Computed values

r2SCAN+rVV10 run on a free-standing (110) film of 3 cation layers cut from polar orthorhombic (Pmn21) HfO2, indexed on a 3.4 × 5.1 × 3.8 Å cell, bare (remark: not checked against measurements; the k-mesh can miss a band edge) finished: mean electron affinity χ of the two faces, referenced to the bulk conduction band minimum = 2.88 eV